In4Sb3As [P-43m]; LDA (remark: doubtful: it includes the strain energy of another functional's geometry); formation enthalpy: -0.07 eV per atom
TiMoNi4 [C2/m]; PBEsol; DOS near EF (about ±0.2 eV): 0.681 states/eV per atom
InGaS3 (100) surface [C2/m], 8.0 Å film; LDA; valence band maximum below the vacuum level: 6.72 eV
Ge2SiC [P3m1]; PBE (remark: doubtful: it includes the strain energy of another functional's geometry); formation enthalpy: 0.48 eV per atom